monoclinic Y$_{2}$CaTe$_{3}$Se (Pm) by PET-OMat-S (machine-learned potential) → bulk modulus 35 GPa
monoclinic Al$_{6}$SbP$_{2}$As$_{3}$ (Cm) by MACE-MPA-0 (machine-learned potential) → bulk modulus 81 GPa